According to DFT-PBEsol, La4Pt2Cu5Ag (space group Fmm2) (remark: doubtful: the cell and its end members may not have kept one structure) has a mixing enthalpy with respect to Pmm2 La2PtCu3 and Pmm2 La2PtAg3 of 2.742 meV per atom.